orthorhombic TbPdGe2 (space group Immm) by r²SCAN (remark: 4f moments left out) → net spin moment 0.00 Bohr magnetons per atom